First-principles data

- HfO2 on In-terminated InP(001), Hf atom (bonded to 7 O at 2.07 to 2.34 Å; 3.8 Å into the amorphous HfO2 from the interface) in a stack: DFT-HSE06 (remark: one small model of the interface) IAO-derived net atomic charge q(Hf) in the ground state 1.56 e
- HfO2 on Si(001), Hf atom (bonded to 5 O at 2.01 to 2.11 Å; 3.6 Å into the amorphous HfO2 from the interface) in a stack: DFT-HSE06 (remark: one small model of the interface) IAO-derived net atomic charge q(Hf) in the ground state 1.62 e
- orthorhombic Hf0.5Zr0.5O2(100) on amorphous Al2O3, Hf atom (bonded to 7 O at 2.04 to 2.29 Å; 6.4 Å into the orthorhombic Hf0.5Zr0.5O2 from the interface) in a stack: DFT-HSE06 (remark: one small model of the interface; the alloy is an ordered stand-in) IAO-derived net atomic charge q(Hf) in the ground state 1.55 e
- all-amorphous HfO2-on-In2O3 stack, Hf atom (bonded to 8 O at 2.05 to 2.63 Å; 2.4 Å into the amorphous HfO2 from the interface) in a stack: DFT-HSE06 (remark: one small model of the interface) IAO-derived net atomic charge q(Hf) in the ground state 1.50 e